First-principles data

Ag5Sn in R32, Cu at the Ag position (Cu_{Ag}) (next to 10 Ag and 2 Sn), substituted fraction x = 1/20 by PBEsol -> substitution energy 0.4 eV
FeZrBr6 in C2/m, Cr at the Fe position (Cr_{Fe}), substituted fraction x = 1/4 by PET-OMat-S (machine-learned potential) (remark: doubtful: it includes the strain energy of another functional's geometry) -> substitution energy -0.9 eV
Sc2Zr2BiAs in I4mm, Sn at the Bi position (Sn_{Bi}), substituted fraction x = 1/5 by r2SCAN -> substitution energy -0.1 eV
Zn6S2Se3Te in Cm, Sb at the Se position (Sb_{Se}) (site 2 of 3), substituted fraction x = 1/9 by PET-OMat-S (machine-learned potential) -> substitution energy 2.2 eV
BaCoGa4 in Pmma, Au at the Co position (Au_{Co}), substituted fraction x = 1/4 by MACE-MPA-0 (machine-learned potential) -> substitution energy 0.2 eV
TaWMo2Co12 in P-6m2, Nb substituting for Mo, 1 in 6 by r2SCAN -> substitution energy -0.7 eV
Ta3Al2C in P4132, B at the C position (B_{C}), substituted fraction x = 1/4 by LDA -> substitution energy 0.6 eV
Sc7NiCl12 in R-3, Zr at the Sc position (Zr_{Sc}) (next to 6 Cl), substituted fraction x = 1/14 by PBEsol -> substitution energy 1.6 eV
chalcopyrite CuAlSe2 in I-42d, As substituting for Cu, 1 in 10 by r2SCAN -> substitution energy 2.7 eV
HfNi2Si2 in I4/mmm, Mg at the Hf position (Mg_{Hf}), substituted fraction x = 1/5 by SG4 -> substitution energy 2.3 eV
MnFe4 in R-3m, Zn at the Mn position (Zn_{Mn}), substituted fraction x = 1/7 by HSE06 (remark: doubtful: it includes the strain energy of another functional's geometry) -> substitution energy -1.3 eV
Sr4YSe5 in I4/m, Te substituting for Se (next to 4 Sr and 2 Y), 1 in 15 by MS-PBEl (remark: doubtful: it includes the strain energy of another functional's geometry) -> substitution energy 0.8 eV
D019 MoIr3, Pb at the Mo position (Pb_{Mo}), substituted fraction x = 1/6 by PBEsol -> substitution energy 3.0 eV
wurtzite cadmium telluride in P63mc, Ge at the Te position (Ge_{Te}), substituted fraction x = 1/18 by SevenNet-0 (machine-learned potential) -> substitution energy 1.9 eV
SnGe4 in C2/m, Sb substituting for Sn, 1 in 6 by HSE06 (remark: doubtful: it includes the strain energy of another functional's geometry) -> substitution energy 0.2 eV
NbNi5 in F-43m, Mo at the Nb position (Mo_{Nb}), substituted fraction x = 1/4 by r2SCAN -> substitution energy 1.3 eV
scandium monoselenide in P63/mmc, I at the Se position (I_{Se}) (site 1 of 2), substituted fraction x = 1/16 by MACE-MPA-0 (machine-learned potential) -> substitution energy 2.4 eV
La3TiAlS7 in P63, Si substituting for Al, 1 in 4 by WC (remark: doubtful: it includes the strain energy of another functional's geometry) -> substitution energy 1.4 eV
ordered PbS0.5Te0.5 in Pmc21, In at the Pb position (In_{Pb}) (6-fold site), substituted fraction x = 1/16 by HSE06 -> substitution energy 0.5 eV
TiCrC2 in P63/mmc, Si at the C position (Si_{C}), substituted fraction x = 1/16 by HSE06 (remark: doubtful: it includes the strain energy of another functional's geometry) -> substitution energy 2.9 eV
bcc tantalum metal, Y at a substitutional site (Y_{Ta}), substituted fraction x = 1/32 by rev-vdW-DF2 (remark: doubtful: it includes the strain energy of another functional's geometry) -> substitution energy 1.9 eV
MgCo3O6 in C2/m, Ni at the Co position (Ni_{Co}) (site 1 of 2), substituted fraction x = 1/9 by r2SCAN -> substitution energy 0.5 eV
ordered AlP0.25As0.75 in Pmn21, Ti at the Al position (Ti_{Al}) (site 3 of 4), substituted fraction x = 1/16 by PBEsol -> substitution energy 0.9 eV
ScHfIr2 in P4/mmm, Ta substituting for Sc, 1 in 8 by optB86b-vdW (remark: doubtful: it includes the strain energy of another functional's geometry) -> substitution energy 1.7 eV